Compound, Space group, System, Functional, Result
TlAsS2, Cc, -, r2SCAN, bulk elastic modulus 19 GPa
Ba6Ga2N6H3F, P-1, "gap: HSE06, wavelength: 193, period: 100, width: 30, height: 150", "r²SCAN with the gap of HSE06, with independent particles", refractive index n of the film at 193 nm 2.20; film k at 193 nm 1.07
ZrNbMoO6(AsO4), P42, -, TASK, calculated difference between the minimum direct gap and the fundamental gap with the TASK functional 0.03 eV
MgGa2WO4Se2, P3m1, -, r²SCAN+rVV10, volume 14.1 Å³/atom